Computed values

otherwise hydrogen-terminated Si(001)-2×1 surface, reaction SiH2Br2(g) → SiH2Br* + Br* (dissociative adsorption) at the two atoms of one dimer (bare Si and bare Si), cell area 2.36 nm²
functional: transition-state theory on HSE06-D3(BJ)//r²SCAN+rVV10 with a ωB97M-V cluster correction
remark: r2SCAN+rVV10 missed its lab check on barriers
log10 of the number of barrier crossings per second per free site from the gas at 1 Torr and 400 °C: 4.3
log10 of the number of barrier crossings per second per free site from the gas at 1 Torr and 600 °C: 3.6
log10 of the number of barrier crossings per second per free site from the gas at 1 Torr and 800 °C: 3.2
log10 of the number of barrier crossings per second per free site from the gas at 1 Torr and 1000 °C: 2.9
lg(k/s⁻¹) for passage over the barrier from the adsorbed state at 400 °C: 11.6
lg(k/s⁻¹) for passage over the barrier from the adsorbed state at 600 °C: 11.7

SiO2(101) surface (α-cristobalite) bearing 4.9 OH/nm² as single silanols, reaction O-H* + PO(OMe)3 → O-PO(OMe)2* + MeOH (first ligand exchange), 1.63 nm² supercell
functional: transition-state theory on RPBE//r²SCAN+rVV10
remark: r2SCAN+rVV10 missed its lab check on barriers
log10 of the number of barrier crossings per second per free site from the gas at 1 Torr, 200 °C: -21.7
log10 of the number of barrier crossings per second per free site from the gas at 1 Torr, 300 °C: -18.2
log10 of the number of barrier crossings per second per free site from the gas at 1 Torr, 400 °C: -15.7
common logarithm of the rate constant in s⁻¹ for the adsorbed reactant to cross the barrier at 100 °C: -15.7
common logarithm of the rate constant in s⁻¹ for the adsorbed reactant to cross the barrier at 200 °C: -10.0
common logarithm of the rate constant in s⁻¹ for the adsorbed reactant to cross the barrier at 300 °C: -6.2